Simulation summary

CdSnGeO4 in No. 26 by SCAN+rVV10 => mh* (harmonic average over directions) 0.788 m0
Mg4Hg2Te5S in No. 1 by r2SCAN meta-GGA => mh* (harmonic average over directions) 0.371 m0, Γ-point frequency of the computational cell's topmost phonon branch 323.2 cm⁻¹, mixing energy relative to Mg2HgTe3 and Mg2HgS3 in the Cc structure 30.15 meV/atom
LuGa4N5 in No. 87 by DFT (PBEsol) => mh* (harmonic average over directions) 0.407 m0, Voigt–Reuss–Hill shear modulus 119.8 GPa, VRH Young's modulus 301.2 GPa, elastic constant C11 389.8 GPa, elastic constant C12 141.0 GPa
MgGa2SnN4 in No. 121 by vdW-DF-cx => mh* (harmonic average over directions) 0.374 m0
Ba2Sc2Ag2S4TeSe in Amm2 by rMS-RPBEl => mh* (harmonic average over directions) 0.568 m0
BeGa2Te3Se in No. 1 by OFR2 => mh* (harmonic average over directions) 0.270 m0
Cu2ZnCl4 in No. 111 by GFN1-xTB (tight binding) (remark: doubtful) => mh* (harmonic average over directions) 5.535 m0
SrN3I in No. 11 by r²SCAN+D3(BJ) (remark: doubtful) => mh* (harmonic average over directions) 0.870 m0
Li4ZrS4 in No. 121 by DFT (PBEsol) => mh* (harmonic average over directions) 1.534 m0, Voigt–Reuss–Hill shear modulus 13.29 GPa, VRH Young's modulus 34.14 GPa, elastic constant C11 59.25 GPa, elastic constant C12 14.16 GPa
Na3Ba2CaP2Bi in No. 38 by MGGAC => mh* (harmonic average over directions) 0.459 m0
FrLiHgS2 in No. 119 by DFT (PBEsol) => mh* (harmonic average over directions) 0.451 m0, Voigt–Reuss–Hill shear modulus 16.89 GPa, VRH Young's modulus 42.32 GPa, elastic constant C11 62.70 GPa, elastic constant C12 11.46 GPa
ScTaO4 in No. 109 by DFT (PBEsol) => mh* (harmonic average over directions) 2.204 m0, Voigt–Reuss–Hill shear modulus 94.71 GPa, VRH Young's modulus 246.7 GPa, elastic constant C11 433.2 GPa, elastic constant C12 22.48 GPa
Rb3Sc3TeSe5 in No. 8 by DFT (PBEsol) => mh* (harmonic average over directions) 0.356 m0, Voigt–Reuss–Hill shear modulus 24.71 GPa, VRH Young's modulus 61.62 GPa, Γ-point frequency of the computational cell's topmost phonon branch 264.5 cm⁻¹, mixing energy relative to RbScTe2 and RbScSe2 in the R-3m structure 9.459 meV/atom, polycrystalline Poisson's ratio ν (Hill average) 0.247
Ba2BiSbO5 in No. 4 by r²SCAN+D4 (remark: doubtful) => mh* (harmonic average over directions) 2.167 m0
KRbIn2As2O in No. 8 by DFT (PBEsol) (remark: doubtful) => mh* (harmonic average over directions) 0.297 m0
ordered NaIn0.5Ga0.5Se2 in No. 121 by r²SCAN+D3(BJ)-ATM+SOC => mh* (harmonic average over directions) 1.167 m0
LiGaSnS4 in No. 82 by DFT (PBEsol) => mh* (harmonic average over directions) 0.806 m0, Voigt–Reuss–Hill shear modulus 15.50 GPa, VRH Young's modulus 39.05 GPa, elastic constant C11 38.92 GPa, elastic constant C12 12.58 GPa
Rb2PdCdHgCl8 in No. 8 by optB86b-vdW (remark: doubtful) => mh* (harmonic average over directions) 4.437 m0
LiScSe2 in No. 164 by DFT (PBEsol) => mh* (harmonic average over directions) 0.348 m0, Voigt–Reuss–Hill shear modulus 34.52 GPa, VRH Young's modulus 83.87 GPa, elastic constant C11 112.2 GPa, elastic constant C12 34.01 GPa
In3BiTa4O16 in No. 1 by r2SCAN meta-GGA (remark: doubtful) => mh* (harmonic average over directions) 3.748 m0
Ca5As8 in C2/m by r2SCAN meta-GGA => mh* (harmonic average over directions) 0.300 m0, Γ-point frequency of the computational cell's topmost phonon branch 266.4 cm⁻¹
CsZnAs in No. 194 by r2SCAN meta-GGA => mh* (harmonic average over directions) 0.130 m0
ordered AlP0.25As0.25Sb0.5 in No. 38 by TM => mh* (harmonic average over directions) 0.247 m0
Ba3BrCl5 in Amm2 by r²SCAN+D3(BJ)-ATM (remark: doubtful) => mh* (harmonic average over directions) 2.592 m0